Within r2SCAN, the 193Ir Mössbauer spectrum of Ga<sub>4</sub>PtIr<sub>3</sub> (P4/mmm) is found to have a mean IS (vs. metallic Ir) of -0.93 mm/s.